DFT results

1. Si (Fd$\bar{3}$m), (111) cleavage through a layer of substitutional As on Si sites, As coverage 1.95 atoms nm⁻² or 1 per 4 primitive 1×1 cells, no net cell charge, cleavage through a 2.36 Å interlayer gap: r²SCAN+rVV10 on r²SCAN geometries (remark: not checked against measurements; may depend on the slab's thickness; less certain, as the guest may lift the face's reconstruction) change in relaxed work of separation per As atom (bulk-to-surface segregation energy, negative if embrittling) -1.61 eV, relative change in relaxed W$_{sep}$ vs. the pure crystal -15.2 %, Griffith work of fracture after relaxation (both fracture surfaces together) 2.80 J/m^2